DFT results

LAK on r²SCAN geometries predicts that an O atom (bonded to 2 In and 1 Zn; 2.86 Å from the defect) at interstitial H (charge +1; as a hydroxyl; nearest metals Ga at 2.4 Å, In at 2.6 Å, Ga at 2.8 Å, Ga at 2.9 Å and Zn at 3.0 Å) in glassy InGaZnO4 (remark: such values missed their lab check; a learned potential made the glass; includes a lasting rearrangement of the glass) has a NQCC C_Q for ¹⁷O of 4.80 MHz.